First-principles data

- Dy8CP6 (Fm-3m): DFT-r2SCAN (remark: 4f moments left out) max. atomic moment 0.02 μB, absolute value of the spin polarization at EF 1 %